1. niobium fluoride Nb2F5 (space group #229): r2SCAN density-of-states mass of conduction electrons 12 mₑ, effective density of states in the conduction band at 300 K 1.1e+21 cm^-3, energy distance to the next-lowest conduction band with the same spin orientation 1.09 eV, spin splitting between the conduction band edges 0.91 eV, effective mass of holes 27 mₑ, density of states effective mass of holes 7.6 mₑ
2. zinc titanium oxide Zn2TiO4 (space group #5): r2SCAN shifted to the HSE06 gap long-wavelength refractive index 2.10, electronic dielectric constant 4.43, optical constant n at 589 nm 2.17, long-wavelength refractive-index anisotropy 0.026, birefringence Δn at 589 nm 0.030, νd 25; vs lab value: Zn2TiO4 (Fd-3m): refractive index = 2.17 (at 589 nm)
3. lithium lanthanum scandium sulfide LiLa2ScS5 (space group #36): r2SCAN NN Li–S separation 2.30 Å, NN Sc–S separation 2.47 Å, NN La–S separation 2.89 Å
4. Pd6CuSb (space group P4/mmm): r2SCAN mean Bader charge on palladium atoms -0.16 e, mean Bader charge on copper atoms 0.29 e, mean Bader charge on antimony atoms 0.70 e
5. Zr-Pt-Ga compound Zr2PtGa2 (space group #127): r2SCAN B0 151 GPa
6. CaFe2NpO6 (space group P1): r2SCAN+U effective hole mass at 19 degrees from the direction perpendicular to the a–c plane 6.8 mₑ, hole mass 20° off [101] 11 mₑ, hole mass 11° off [10−1] 15 mₑ
7. Rb2YP2S7 (space group #5): r2SCAN+rVV10 formation enthalpy -1.23 eV/atom
8. La-Zn-Al compound La3ZnAl2 (space group #164): r2SCAN mean Bader charge on lanthanum atoms 1.11 e, mean Bader charge on zinc atoms -0.90 e, mean Bader charge on aluminum atoms -1.22 e
9. ordered Sc3.5Ga1.5N (space group #65): r2SCAN plasma energy 2.07 eV, root-mean-square Fermi velocity 2.60 ×10⁵ m/s, product of resistivity and mean free path 31.0 ×10⁻¹⁶ Ω m², ħω_p,min 1.77 eV, highest plasma frequency ωp in any direction 2.30 eV, electrical resistivity times electron mean free path (ρ·λ) for transport along the best axis 25.1 ×10⁻¹⁶ Ω m²
10. sodium indium gallium bromide NaInGa2Br8 (space group #147): r2SCAN+rVV10 NN Ga–Br separation 2.33 Å, NN Na–Br separation 2.90 Å, NN In–Br separation 3.80 Å
11. Nb5Au4Si4 (space group I4/m): r2SCAN B0 180 GPa
12. Mg-Ag-Al compound Mg5Ag4Al (space group #123): r2SCAN (remark: metallic, and in good metals electrons carry most of the heat) B/G ratio 2.58, longitudinal speed of sound 4.39 km/s, transverse speed of sound 2.22 km/s, Debye sound velocity vD 2.49 km/s, Debye temperature 282 K, minimum lattice thermal conductivity 0.71 W/m-K